SevenNet-0 (machine-learned potential) gives K substituting for La (next to 8 Ge and 4 Pt) in La2PtGe3 (space group Pmm2) (1 in 8) a substitution energy E_sub of 2.2 eV.

PBEsol gives substitutional manganese on the cobalt site in CoNi2Ga3 (space group P4/mmm) (sublattice concentration 1/4) a substitution energy E_sub of 0.6 eV.

PET-OMat-S (machine-learned potential) predicts that substitutional yttrium on the zirconium site (next to 12 Cr, 3 Ta and 1 Zr) in Zr3TaCr8 (space group Cm) (sublattice concentration 1/9) has a substitution energy E_sub of 1.6 eV.

r2SCAN predicts that substitutional yttrium on the calcium site in SrCaGe (space group P4/nmm) (sublattice concentration 1/8) has a substitution energy E_sub of 0.2 eV.